Mg$_{14}$InGa (space group P4/mmm, no. 123), aluminum replacing gallium, 1 in 4 by DFT (r2SCAN) → lattice parameter along the a axis 6.286 Å, unit-cell edge length c 8.902 Å, mean distance between the dopant and its 12 nearest neighbours 3.099 Å, atomic volume change ΔΩ/Ω$_0$ 0.159 %
Y6Ru5Ag (space group Immm), (001) surface, 21.5 Å film by DFT (PBEsol) → work function 3.64 eV
CsAlH2 (space group Cmcm), (100) surface, 5.9 Å film by DFT (PBEsol) → theoretical band-gap energy 0.73 eV
Ta$_2$NbCN$_2$ (space group P3m1, no. 156), tungsten replacing niobium, 1 in 4 by MS0 (remark: doubtful: it includes the strain energy of another functional's geometry) → substitution energy 0.73 eV
SnPt$_3$S$_2$Se$_6$ (space group Pm, no. 6), nanosheet, 1 layer by r²SCAN+D3(BJ)+SOC (remark: doubtful) → VBM depth below vacuum 5.86 eV
Pt6Ge3Si (space group Amm2), (010) surface, 7.0 Å film by BEEF-vdW → work function 5.05 eV
Ru7Ge2Si5 (space group P4/mmm) by DFT (PBEsol) → formation energy -0.59 eV/atom
SrV2P4O14 (space group P-1) by DFT (PBEsol) → maximum local spin moment 1.621 μ_B
Na2UF6 (space group P321), neutral Na vacancy, 27-atom cell by r²SCAN-L → theoretical width of the largest electronic gap close to E$_F$ 2.719 eV, theoretical highest occupied to lowest unoccupied eigenvalue gap 0.000 eV
In$_2$AlSb$_3$(010) surface (space group Cm, no. 8), 8.6 Å film by HSE12s+SOC → N(E) within ~0.2 eV of E$_F$ 0.363 states/eV per atom
AuCuIn$_4$(101) surface (space group P4/mmm, no. 123), 11.1 Å film by DFT (PBEsol) → N(E) within ~0.2 eV of E$_F$ 0.452 states/eV per atom
cubic Ba2TiMoO6 (space group Fm-3m), Va_Ti×, supercell size: 40 atoms by DFT (r2SCAN) → mean radial shift ⟨Δr⟩ of the defect's first neighbours (negative if inward) 0.176 Å, maximum change in position of a host atom 0.176 Å